{"formula": "methylated a-SiO2 slab modeling SiOCH, bearing 2.8 Si-CH3 groups and 1.4 OH groups per nm²", "case": "trichloro(propyl)silane adsorbed, supercell area of 1.45 nm²", "xc": "transition-state theory on optB88-vdW//r2SCAN+rVV10", "remark": "not checked against measurements; one patch of a glass that a learned potential made; the slab may have a lower form", "activation energy of non-dissociative desorption at 250 °C (Arrhenius) [eV]": 0.78, "decadic logarithm of the molecular desorption rate constant in s⁻¹ at 150 °C": 8.1, "decadic logarithm of the molecular desorption rate constant in s⁻¹ at 250 °C": 9.9, "decadic logarithm of the molecular desorption rate constant in s⁻¹ at 350 °C": 11.0, "decadic logarithm of the molecular desorption rate constant in s⁻¹ at 450 °C": 11.9}